Computed values

DFT-r2SCAN predicts that the 4H polytype of SiC (P6₃mc) with titanium substituted for 2.78% of its silicon atoms (1.3×10²¹ dopants per cm³) (periodic array of neutral dopants, site beside 4 C (quasi-cubic), at the undoped r2SCAN lattice, site symmetry 3m) (remark: not checked against measurements; another form is close in energy, and other methods may prefer it) has a lattice strain Δc/c₀ at zero stress of 0.158 %, a strain ⊥ c expected on cell optimisation of 0.286 %, a doping-induced linear strain coefficient β (ε = βN) of 1.81 Å^3 and a theoretical bandgap shift caused solely by the dopants' lattice strain of 0.007 eV.